Simulation summary

compound, symmetry, case, functional, remark, result
Ca-doped antipolar orthorhombic Pbca Hf0.5Zr0.5O2 with 3.12% Ca on the cation sites and 1.56% charge-compensating O vacancies on the O sites, -, "clamped to the polar phase's (111) plane at +1% biaxial strain, in its own lowest orientation, one quasi-random Zr16Hf15CaO63 cell", r²SCAN+rVV10, not checked against measurements, energy relative to the polar Pca21 film -9.0 meV per formula unit
amorphous In2O3, -, "O atom (bonded to 4 In at 2.05 to 2.31 Å), defect-free, quenched sample 3", HSE06 on r²SCAN geometries, such values missed their lab check; a learned potential made the glass, quadrupole coupling C_Q of ¹⁷O 2.50 MHz
net ALD reaction NbBr5(g) + 13/4 SiH2Cl2(g) → NbSi2(s) + 13/2 HCl(g) + 5/4 SiBr4(g), -, -, RPBE//rev-vdW-DF2, "this method missed its lab check, putting depositions too far uphill", electronic reaction energy 3.17 eV; reaction free energy with each gas at 1 bar (200 °C) 1.18 eV; reaction free energy with each gas at 1 bar (300 °C) 0.80 eV; reaction free energy with each gas at 1 bar (400 °C) 0.41 eV
free pair of neutral strontium and osmium atoms, -, "lowest electronic state found, head-on collision, by centre-of-mass energy", scalar-relativistic r²SCAN, "not checked against measurements; lacks spin-orbit coupling, which matters here", distance of closest approach (at 1 eV) 1.891 Å; distance of closest approach (at 3 eV) 1.796 Å; distance of closest approach (at 10 eV) 1.617 Å; distance of closest approach (at 30 eV) 1.416 Å; distance of closest approach (at 100 eV) 1.170 Å
Ge-substituted Hf0.5Zr0.5O2 with the tetragonal P42/nmc structure and an Ge cation fraction of 6.25%, -, "clamped to the polar phase's (001) plane at 0% biaxial strain, in its own lowest orientation, one quasi-random Hf15Zr15Ge2O64 cell", r²SCAN+rVV10, "this method missed its lab check; the tetragonal cell is distorted, and is tetragonal only on average", energy relative to the polar Pca21 film 4.8 meV per formula unit
"bare NiSi(010), in the setting Pnma, whose b is the shortest axis", -, "F atom (bonded to Si of the surface; one of 2 alike) of reacted octafluorocyclobutane (split into C4F6 (with no bond to the surface) and 2 × F (on Si)), coverage 0.89 per nm²", RPBE ΔSCF on r²SCAN+rVV10 geometries, "not checked against measurements; the thin slab distorts; the surface is metastable, as it has a lower form; other products may be lower", "core-level F 1s binding-energy shift (relative to F bonded to C in gaseous C4F8, after adding the adsorbate-free surface's work function) -4.98 eV"
SiCl(CH3)3* fragmentation step giving SiCl(CH3)2* + CH3* on an Ru(0001) slab, -, -, rev-vdW-DF2, "this method missed its lab check; only an estimate, as no saddle converged; further bonds break past the saddle", activation barrier from the adsorbed reactant 0.90 eV; energy of the transition state relative to the gas-phase reactant 0.19 eV
"NaCl-type Al0.75Sc0.25N with Hf on 6.25% of cation sites, compensated by 2.08% cation-site vacancies", -, "stress-free, one quasi-random Al32Sc12Hf3N48 cell", HSE06 on r²SCAN+rVV10 geometries, not checked against measurements, highest filled level relative to the wurtzite phase's (aligned at the anions) 0.36 eV; lowest empty level relative to the wurtzite phase's (aligned at the anions) -1.04 eV
rutile tin(IV) oxide, -, zinc interstitial (Zn(i)), DD-RSH-CAM, -, "distance from the Zn atom to its nearest neighbour, O (charge +2) 1.89 Å"
fcc Ir(111) / 4 atomic planes of W2N (fcc metal with ordered N in half of its octahedral holes)(001) / fcc Ir(111) junction, -, "listed from the bottom up, matched at 15:5:15 surface cells, strained by up to 2.8%, each crystal's close-packed rows turned from the last one's by 4° then 4°, the two leads aligned", r²SCAN, an idealized interface; a layer is distorted or partly rebuilt, interlayer spacing (between the lower Ir and the W2N) 2.44 Å; shortest Ir-N distance (between the lower Ir and the W2N) 2.82 Å; shortest Ir-W distance (between the lower Ir and the W2N) 2.45 Å
interstitial O in a-InGaZnO4 at a reduced density of 5.24 g/cm³, -, "at a site where it rests at charge 0 as a peroxide ion, with O bonded to Ga at 1.87 Å, Zn at 2.11 Å, and O bonded to Ga at 1.91 Å, In at 2.54 Å", DD-PBE0, "a learned potential made the glass; not checked against measurements, and a related check on crystals missed; a single hole may be bound too weakly; one site in one model; a lower form of another sort isn't counted", transition level below conduction band (0/-1) 1.26 eV; transition level below conduction band (-1/-2) 2.20 eV; transition level above valence band (0/-1) 2.34 eV; transition level above valence band (-1/-2) 1.40 eV
amorphous In-Ga-Zn oxide (In:Ga:Zn = 3:1:2), -, "12 Ga atoms, defect-free, quenched sample 4", r²SCAN, such values missed their lab check; a learned potential made the glass, mean size of the quadrupole coupling C_Q of ⁷¹Ga (over all) 16.4 MHz; mean size of the quadrupole coupling C_Q of ⁷¹Ga (over the 9 bonded to 4 O) 15.4 MHz; mean size of the quadrupole coupling C_Q of ⁷¹Ga (over the 3 bonded to 5 O) 19.2 MHz
gas-phase dissociative electron attachment e⁻ + Al(NEt2) → Al⁻ + NEt2, -, -, CCSD(T)//ωB97X-D3(BJ), not checked against measurements, thermochemical threshold energy at 0 K 3.30 eV
clean TiN(100) surface, -, "methoxo(methyl)bis(methylcyclopentadienyl)hafnium adsorbed, 1.16 nm² cell, gas at 10 Pa", transition-state theory on rev-vdW-DF2//r²SCAN+rVV10, not checked against measurements, "log10 of the equilibrium fractional coverage by the intact molecule, ignoring reactions (250 °C) -7.1"
B3 aluminum monophosphide, -, "molybdenum atom occupying an aluminum lattice site (Mo(Al)), charge +1, 2 unpaired electrons, no free-carrier scattering", PBEsol (partly with r²SCAN force constants) + T-matrix and Boltzmann transport, the same calculation in r2SCAN missed its lab check on dopants that give free carriers; the defect's scattering is probably a little low; leaves out scattering by the defect's spin or reorientation, threshold defect concentration (lowering the lattice thermal conductivity at 300 K by 10%) 4.3e+18 cm⁻³; threshold defect concentration (lowering the lattice thermal conductivity at 300 K by 50%) 8.9e+19 cm⁻³
the gas-phase dissociation MoCp(NO) → MoCp + NO, -, -, B2GP-PLYP-D3(BJ)//ωB97X-D3(BJ), not checked against measurements; a ground state's spin is unsure, bond dissociation energy at 0 K 3.25 eV
alpha-quartz silicon(IV) oxide, #154, "hydrogen-vacancy pair (H(i)–V(Si)), charge -3, C1 symmetry", r²SCAN, may depend on the cell's size and k-points, bond length H-O (at the defect) 1.051 Å; distance H···O (to the nearest acceptor that the defect's H faces) 1.44 Å; net spin moment 0 μB
3-layer stack of WSi2N4 in AbBcBbA BaAcAaB AbBcBbA stacking, -, "sites lettered from the bottom, anions in capitals", r²SCAN+rVV10, not checked against measurements, share of the conduction band minimum on layer 2 from the bottom 85 %; share of the conduction band minimum on layer 3 from the bottom 7 %
bare RuAl(110), -, "surface Al atom (bonded to 6 Ru and 3 Al, and to 2 C of the adsorbate; 0.3 Å below the adsorbate-free surface's top heavy atom) beside reacted HfCp(NMe2)3 (split into C11H22HfN3 (on Al and Ru) and H (on Ru)), coverage 1.00 per nm²", PBEsol ΔSCF on r²SCAN+rVV10 geometries, "its lab check passed, but had no case like this; other products may be lower", core-level Al 2p3/2 binding-energy shift (relative to the substrate's own line) 0.30 eV
dissociative ionization of gas-phase ReOCl2 by electron impact to give ReCl2⁺ + O + 2e⁻, -, -, r²SCAN-D4//ωB97X-D3(BJ), not checked against measurements, thermochemical threshold energy at 0 K 15.45 eV
a free-standing (001) film of 6 cation layers cut from monoclinic (P21/c) HfO2, -, with 1 × (O replaced by 2 Cl) on each face per 26 Å² cell, one-shot HSE06 on r²SCAN+rVV10 orbitals and geometries, not checked against measurements; the k-mesh can miss a band edge, "electron affinity (from the bulk band edge, mean of both faces) 3.37 eV"
amorphous Si3N4 with 4.3 NH2 and 4.3 NH per nm², -, "tricarbonyl(trimethylenemethane)ruthenium adsorbed on a full inhibitor layer of dichlorodimethylsilane (bound by SiMe2Cl2 + H* → SiC2H6Cl* + HCl; 2.6 per nm²), less one molecule per cell,, 1.16 nm² cell, gas at 10 Pa", transition-state theory on r²SCAN+rVV10, not checked against measurements; one patch of a glass that a learned potential made; the slab has a lower form; with estimated vibrations, "log10 of the equilibrium fractional coverage by the intact molecule, ignoring reactions (250 °C) -8.7"
regular Al-O bond near the a-Al2O3/a-InGaZnO4 interface, -, "0.3 Å into the amorphous InGaZnO4 from interface 1, total charge 0, reaction: among the atoms of Al-O + HF, a step that breaks In-O, In-O, In-O, In-O, In-O, O-Al and O-H and forms In-F, In-O, In-O, In-O, In-O, O-Al and O-H", HISS + transition-state theory with a kT/h prefactor, one path at one site in one model; a more direct path may be much lower; may include a change elsewhere in the stack; not checked against measurements, log10 of the zero-point-corrected forward rate per second (at 125 °C) -11.1; log10 of the zero-point-corrected forward rate per second (at 400 °C) -1.0; log10 of the zero-point-corrected reverse rate per second (at 125 °C) -9.4; log10 of the zero-point-corrected reverse rate per second (at 400 °C) 0.0
gaseous TaCl3(NEtMe), -, name: trichloro(ethylmethylamido)tantalum, r²SCAN-D4//ωB97X-D3(BJ), not checked against measurements; a ground state's spin is unsure, adiabatic electron affinity 0.99 eV; anion vertical detachment energy 1.52 eV
SiBr4 (solid), -, "molecular crystal, space group Pa-3, 8 formula units per primitive cell", rev-vdW-DF2, "this method missed its lab check on differences between like compounds; probably too high, as the crystal has no thermal expansion or disorder", sublimation entropy at 298 K and 1 bar 159 J/(mol K)
gas-phase reaction Al(CH3CH(CH3)O)I2 → Al(CH3)I2 + CH3CHO, -, -, optB88-vdW//PBE0-D3(BJ), the same calculation in ωB97M-V missed its lab check on main-group barriers; the saddle lies below the separated products, activation enthalpy at 298 K (one step) 133.5 kJ/mol
gas-phase ion-pair formation e⁻ + MgCl(OiPr) → MgCl⁻ + OiPr⁺ (rearranged) + e⁻, -, -, PBE0-D3(BJ)//ωB97X-D3(BJ), not checked against measurements, thermochemical threshold energy at 0 K 7.97 eV
a free-standing (100) film of 3 cation layers cut from body-centred tetragonal (P42/mnm) AlN, -, "indexed on a 5.3 × 5.3 × 3.1 Å cell, bare", HSE06 on r²SCAN+rVV10 geometries, this method missed its lab check; the k-mesh can miss a band edge, "ionisation energy (from the bulk band edge, mean of both faces) 6.56 eV"
VO3, C2/m, -, rev-vdW-DF2, has imaginary modes; open d shells are described poorly without a U, "highest phonon frequency, without LO-TO splitting 1481 cm-1; zero-point energy 0.073 eV/atom; vibrational entropy at 298 K per mole of formula units 91.0 J/(mol K)"
aqueous Si(CH3)2(CH2OC(O)(C(CH3)(=CH2)))-OCH2CH3, -, before any attack on the bond shown by the dash, B3LYP-D4/C-PCM, -, Si-O distance (bond to the leaving group) 1.664 Å
MoP, P-6m2, "free-standing 1.13 nm thick (11-20) film, 7 atomic layers, 300 K, current along [1-100]", RPBE on rescaled r²SCAN geometries, not checked against measurements; functionals differ widely on its moments; very sensitive to the Fermi level, ballistic conductance per width 3.21 G₀/nm; ballistic conductance per cross-sectional area 0.218 ×10¹⁵ S/m²; ratio to the bulk's ballistic conductance per area 0.365; ratio to the bulk's conductivity (at the same constant relaxation time) 0.123
gas-phase dissociative electron attachment e⁻ + CoCp(CO)(PH3) → CoCp(PH3)⁻ + CO, -, -, ωB97M-V//ωB97X-D3(BJ), not checked against measurements; the double hybrid and the other functionals disagree, thermochemical threshold energy at 0 K 1.02 eV